First-principles data

compound	symmetry	case	method	electronic DOS in a window of about ±0.4 eV centered on the Fermi energy [states/eV per atom]
Sr$_{2}$YAg$_{2}$	P4/mbm, No. 127	gold at the silver position, site fraction 1/12	optPBE-vdW	0.921
Sn$_{2}$Si$_{5}$C	Pm, No. 6	neutral antisite tin on the silicon sublattice (site 4 of 5), 32-atom supercell	MVS	0.191
ZrPt$_{2}$Ag	I4/mmm, No. 139	copper at the platinum position, site fraction 1/16	DFT-r2SCAN	0.359
YIrAsO	P4/nmm, No. 129	rhodium at the iridium position, site fraction 1/8	DFT-PBEsol	0.318